Simulation summary

LDA run on stannite Cu2FeSnS4, +4.5% uniaxial deformation along [110], cell otherwise fixed finished: DOS within ~0.2 eV of EF = 0.445 states/eV per atom, spin polarization near EF = -37.77 %, maximum local spin moment = 2.914 μ_B, total energy per atom referenced to zero strain = 13.64 meV atom⁻¹, uniaxial stress (+ tensile, − compressive) = 5.032 GPa
LAK run on Nb2CSi (Pmmn), on the lattice of Hf2CSi finished: DOS within ~0.2 eV of EF = 0.477 states/eV per atom
LDA run on Ta2Nb2AsBi3 (C2), (001) biaxial strain, ε∥ = +2%, ε⊥ = 0 finished: DOS within ~0.2 eV of EF = 0.298 states/eV per atom, mean in-plane stress σ∥ (positive = tensile) = 6.228 GPa
r2SCAN run on ordered NiP0.5As0.5 (P-6m2), (0001) biaxial strain, ε∥ = +3%, ε⊥ = 0 finished: DOS within ~0.2 eV of EF = 0.512 states/eV per atom